First-principles data

Within r2SCAN+rVV10, Co₂NiRu₅ (space group I4/mmm, no. 139) is found to have a volume of 12.4 Å^3/atom.
Sr₂Pd₂FeRuGe₄ (space group C222, no. 21) was studied in optB86b-vdW (remark: doubtful), where its net magnetization equals 0.00 μB/atom.
Within DFT (r2SCAN), Pb₂CdSnSe₄ (space group R3m, no. 160) (uniaxial strain ε = +1.6% along [0001]) is found to have a volume of 27.4 Å^3/atom.
Ga₇AlN₅As₃ (space group P3m1, no. 156) was studied in DFT-PBEsol, where its c33 equals 241.1 GPa, its c44 equals 48.95 GPa, its ν_VRH equals 0.312, its Vickers hardness predicted by an empirical model equals 7.517 GPa, its v_L (polycrystal) equals 5.700 km s⁻¹ and its aggregate shear-wave velocity V_S equals 2.979 km s⁻¹.
Mn3Co (space group Pm-3m) was studied in PET-OMAD-S (machine-learned potential) (remark: without LO-TO splitting), where its maximum zone-center phonon frequency (no LO-TO splitting) equals 233 cm⁻¹.
Within r2SCAN+SOC, Ag2ZnF4 (space group I-4) is found to have a conduction-band effective mass of 0.58 m0.
Within SOGGA11, ordered Cd₀.₂Hg₀.₆Zn₀.₂Se (space group Imm2, no. 44) (pressure: 2 GPa) is found to have a calculated smallest valence-to-conduction band gap at the same k-point of 0.672 eV.
CdHg2TeSSe (space group P21) was studied in DFT-PBEsol (remark: without LO-TO splitting), where its maximum zone-center phonon frequency (no LO-TO splitting) equals 265 cm⁻¹.